Calculated properties

Formula; Space group; Functional; Mean electron effective mass [electron masses]
NbKCsFrO4; I-4; mBJ; 0.63